First-principles data

an extra Sb atom in hydrogenated amorphous silicon, with 10% H, charge +1, Fermi level at mid-gap, mean over cells' lowest sites by DD-PBE0 on r2SCAN geometries (remark: not checked against measurements; a learned potential made the glass; an electronic state is unsure; the glass settled further in some cells) -> solution energy (against a free Sb atom) -2.49 eV
H-decorated V_Ga near the Al2O3/GaN(0001) interface, 3.4 Å from the Al2O3/Ga-face GaN(0001) interface (interface 1), on the GaN side by HSE06 (remark: one site in one model; the defect moves or rebonds away from this site) -> net spin moment (charge state +5) 1 μB, length of the H atom's shortest bond, to N (charge state +5) 1.014 Å, intrinsic atomic orbital (IAO) charge of the H atom (charge state +5) 0.28 e, largest Hirshfeld spin of one atom, on N (charge state +5) 0.33 μB
interstitial O near the interface of Si4O5N2 on Si(001), 2.3 Å into the Si from interface 1, bonded to 2 Si at charge 0, Fermi level at the VBM of Si, against O2 molecules by r²SCAN (remark: one site in one model; not checked against measurements) -> formation energy (charge 0) -3.25 eV
first transition state in the aqueous cleavage of the Hf-N bond of Hf(NH2)3-NHHf(NH2)3 (a cluster model of a nitrogen-rich nitride of Hf) by F⁻, 3 further explicit waters, etchant at 1 mol/L, a path on which the metal first binds the new group; at this point: Hf-F forms by ωB97M-V/SMD//B3LYP-D4 -> Hf-N Wiberg bond order (bond to the leaving group) 0.53, Hf-F Wiberg bond order (forming bond) 0.04
amorphous indium gallium zinc oxide with an atomic ratio of In:Ga:Zn = 2:1:3, O atom (bonded to 4 In at 2.08 to 2.40 Å), sample 6, generated by quenching, no defect introduced by r²SCAN (remark: such values missed their lab check; a learned potential made the glass) -> quadrupole coupling C_Q of ¹⁷O -2.37 MHz, field-gradient asymmetry η 0.49
TiCpCl3 adsorbed on Al-terminated γ-TiAl(110) precovered with 7.3 CH3 per nm², in-plane cell area 1.37 nm² by RPBE//rev-vdW-DF2 (remark: the same calculation in rev-vdW-DF2 missed its lab check on clean surfaces; the surface itself rearranges; may include the slab's own magnetism; the layer rearranges into a lower form than its reference) -> adsorption energy (negative if bound) 0.55 eV, change in adsorption energy from the clean surface (positive if weaker) 0.77 eV
initially bare α-Al2O3(1-102), after adsorbing 8.2 HF per nm², removal of one surface atom as AlF3(g), 1.22 nm² cell by HSE06//r2SCAN+rVV10 (remark: not checked against measurements; an upper bound) -> removal energy (at the easiest site found, with any ligands taken from the surface) 4.28 eV
oxidative attack of peracetic acid on the Si–Sn bond of SiH3–SnH3 (a cluster mimicking SiGeSn) in aqueous medium, multistep oxidation in 1 M etchant with 3 extra explicit solvent waters by PBE0-D3(BJ)/SMD//B3LYP-D4 (remark: this method missed its lab check; no saddle was found, so a constrained structure stands in for it) -> Gibbs energy of the first transition state relative to the separated reactants (Si-O forms, 25 °C) 89.7 kJ/mol
ordered Mg0.75Cd0.25Te (P-43m), Y_Mg, ordered compound, μ_i set to the pure elements by rev-vdW-DF2 with HSE06 band edges (remark: not checked against measurements) -> formation energy with Fermi level in mid gap -0.42 eV, most stable charge with Fermi level in mid gap 1 e
V_O near an interface of Al2O3/SiO2/Si(001), lower Si(001)/a-SiO2 interface (interface 4), 2.6 Å into the a-SiO2, site bonded to 2 Si by TASK (remark: one site in one model; a metastable level in HSE06; the defect moves or rebonds away from this site; the same calculation in HSE06 missed its lab check) -> transition level above valence band of Si (+2/+1) 0.10 eV
rutile germanium dioxide (P4_2/mnm), Pd_Ge by DD-RSH-CAM (remark: a further charge may be stable) -> lowest stable charge -2 e
α-cristobalite SiO2(101) with 4.9 F per nm², ligand transfer F* + Ga(NMe2)3 → NMe2* + GaF(NMe2)2, which hands NMe2 to a top Si atom (originally bonded to 3 O and 1 F), 1.63 nm² cell by rev-vdW-DF2//r2SCAN+rVV10 (remark: r2SCAN+rVV10 missed its lab check on barriers; a lower path may exist) -> activation barrier (from the adsorbed state) 0.35 eV, transition-state energy (relative to the separated reactants) -0.14 eV, reverse barrier (from the adsorbed products) 0.48 eV, overall barrier (largest rise from any state to a later one, desorption included) 0.54 eV